{"compound": "amorphous SiO2 with 4.1 OH/nm²", "system": "reaction O-H* + Mo(NtBu)2(NMe2)2 → O-Mo(NtBu)2(NMe2)* + HNMe2 (Mo(NtBu)2(NMe2)2 = bis(tert-butylimido)bis(dimethylamido)molybdenum) at a full inhibitor layer of (dimethylamino)trimethylsilane (bound by SiMe3(NMe2) + H* → SiC3H9* + C2H7N; 2.8 per nm²), less one molecule per cell,, 1.45 nm² slab cell, gas phase at 10 Pa", "method": "transition-state theory on HSE06-D3(BJ)//r²SCAN+rVV10", "remark": "not checked against measurements; one patch of a glass that a learned potential made; the slab has a lower form; with estimated vibrations", "log₁₀ of the net reaction rate per surface site (s⁻¹) at 150 °C, side reactions ignored": 1.5, "log₁₀ of the net reaction rate per surface site (s⁻¹) at 250 °C, side reactions ignored": 0.4, "log₁₀ of the net reaction rate per surface site (s⁻¹) at 350 °C, side reactions ignored": -0.4}
{"compound": "amorphous Al2O3 with 7.2 OH per nm²", "system": "reaction O-H* + GaMe3 → O-GaMe2* + CH4 (GaMe3 = trimethylgallium), 1.11 nm² cell, gas at 10 Pa", "method": "transition-state theory on r²SCAN+rVV10", "remark": "this method missed its lab check on sticking probabilities; includes a surface proton's move; one patch of a glass that a learned potential made; the slab has a lower form", "log₁₀ of the net reaction rate per surface site (s⁻¹) at 150 °C, side reactions ignored": 4.4, "log₁₀ of the net reaction rate per surface site (s⁻¹) at 250 °C, side reactions ignored": 4.3, "log₁₀ of the net reaction rate per surface site (s⁻¹) at 350 °C, side reactions ignored": 4.3, "log₁₀ of the net reaction rate per surface site (s⁻¹) at 450 °C, side reactions ignored": 4.2}
{"compound": "clean (100)-oriented TiN surface", "system": "reaction HfCl4 → HfCl3* + Cl* at a full inhibitor layer of bis(dimethylamino)dimethylsilane (bound by SiMe2(NMe2)2 → SiC4H12N* + C2H6N*; 1.1 per nm²), 1.78 nm² slab cell, gas phase at 10 Pa", "method": "transition-state theory on optB88-vdW//r²SCAN+rVV10", "remark": "not checked against measurements; includes a rearrangement of the surface; its electronic state is in doubt; other bonds change too; the product can fall back, so it assumes a further step that takes 1 s; with estimated vibrations", "log₁₀ of the net reaction rate per surface site (s⁻¹) at 150 °C, side reactions ignored": -4.1, "log₁₀ of the net reaction rate per surface site (s⁻¹) at 250 °C, side reactions ignored": -3.1, "log₁₀ of the net reaction rate per surface site (s⁻¹) at 350 °C, side reactions ignored": -2.4}
{"compound": "amorphous Si3N4 surface with 4.3 NH2 nm⁻² and 4.3 NH nm⁻²", "system": "reaction N-H* + Ru(cymene)(chd) → N-Ru(chd)(cymene·H)* (Ru(cymene)(chd) = (1,3-cyclohexadiene)(p-cymene)ruthenium), 1.16 nm² slab cell, gas phase at 10 Pa", "method": "transition-state theory on HSE06-D3(BJ)//r²SCAN+rVV10", "remark": "r2SCAN+rVV10 missed its lab check on sticking probabilities; a lower path may exist; crowded by its periodic images; its edge-sharing tetrahedra may be unusually reactive; one patch of a glass that a learned potential made; the product can fall back, so it assumes a further step that takes 1 s; the saddle may be that of another motion; the slab has a lower form; with estimated vibrations", "log₁₀ of the net reaction rate per surface site (s⁻¹) at 150 °C, side reactions ignored": -19.4, "log₁₀ of the net reaction rate per surface site (s⁻¹) at 250 °C, side reactions ignored": -18.5, "log₁₀ of the net reaction rate per surface site (s⁻¹) at 350 °C, side reactions ignored": -17.9, "log₁₀ of the net reaction rate per surface site (s⁻¹) at 450 °C, side reactions ignored": -17.5}
{"compound": "Ru(0001) (clean surface)", "system": "reaction C6H6N* + H2O → aniline + OH* at a full inhibitor layer of aniline (bound by aniline → C6H6N* + ½ H2; 1.9 per nm²), 1.57 nm² slab cell, gas phase at 10 Pa", "method": "transition-state theory on rev-vdW-DF2//r²SCAN+rVV10", "remark": "r2SCAN+rVV10 missed its lab check on layers' densities and losses; the loss may only thin the layer", "log₁₀ of the net reaction rate per surface site (s⁻¹) at 150 °C, side reactions ignored": -15.1, "log₁₀ of the net reaction rate per surface site (s⁻¹) at 250 °C, side reactions ignored": -10.7, "log₁₀ of the net reaction rate per surface site (s⁻¹) at 350 °C, side reactions ignored": -7.7, "log₁₀ of the net reaction rate per surface site (s⁻¹) at 450 °C, side reactions ignored": -5.6}
{"compound": "hydroxylated monoclinic ZrO2(-111), with 4.5 bridging OH per nm²", "system": "reaction C4H12NOSi* + H* → C4H13NOSi at a full inhibitor layer of bis(dimethylamino)dimethylsilane (bound by SiMe2(NMe2)2 + H* → SiC4H12N* + C2H7N; 2.3 per nm²), 1.33 nm² cell", "method": "transition-state theory on rev-vdW-DF2//r²SCAN+rVV10", "remark": "r2SCAN+rVV10 missed its lab check on layers' densities and losses", "log₁₀ of the net reaction rate per surface site (s⁻¹) at 150 °C, side reactions ignored": -3.8, "log₁₀ of the net reaction rate per surface site (s⁻¹) at 250 °C, side reactions ignored": 0.9, "log₁₀ of the net reaction rate per surface site (s⁻¹) at 350 °C, side reactions ignored": 4.1, "log₁₀ of the net reaction rate per surface site (s⁻¹) at 450 °C, side reactions ignored": 6.3}
{"compound": "amorphous HfO2 with 6.7 OH/nm²", "system": "reaction Ta(NMe2)5 → Ta(NMe2)4* + NMe2* (with one of the surface's OH pulled off it and onto the Ta, so that the unit has no bond to the surface; Ta(NMe2)5 = pentakis(dimethylamido)tantalum), 1.19 nm² slab cell, gas phase at 10 Pa", "method": "transition-state theory on rev-vdW-DF2//r²SCAN+rVV10", "remark": "this method missed its lab check on sticking probabilities; a lower, reacted state exists; a product has no bond to the surface, and might desorb; crowded by its periodic images; one patch of a glass that a learned potential made; the product can fall back, so it assumes a further step that takes 1 s; with estimated vibrations", "log₁₀ of the net reaction rate per surface site (s⁻¹) at 150 °C, side reactions ignored": -8.4, "log₁₀ of the net reaction rate per surface site (s⁻¹) at 250 °C, side reactions ignored": -9.9, "log₁₀ of the net reaction rate per surface site (s⁻¹) at 350 °C, side reactions ignored": -11.0, "log₁₀ of the net reaction rate per surface site (s⁻¹) at 450 °C, side reactions ignored": -11.7}
{"compound": "W(110) (clean surface)", "system": "reaction Mo(C6H6)2 → Mo(C6H6)* + C6H6* at a full inhibitor layer of butanethiol (bound by BuSH → C4H9* + S* + ½ H2; 2.7 per nm²), 1.48 nm² slab cell, gas phase at 10 Pa", "method": "transition-state theory on optB88-vdW//r²SCAN+rVV10", "remark": "not checked against measurements; a by-product's leaving isn't counted; a spectator ligand has slipped on or left its metal; a structure isn't fully relaxed; from a constrained structure, not a true saddle; the inhibitors move aside, over an unknown barrier; with estimated vibrations", "log₁₀ of the net reaction rate per surface site (s⁻¹) at 150 °C, side reactions ignored": -13.7, "log₁₀ of the net reaction rate per surface site (s⁻¹) at 250 °C, side reactions ignored": -11.4, "log₁₀ of the net reaction rate per surface site (s⁻¹) at 350 °C, side reactions ignored": -9.8}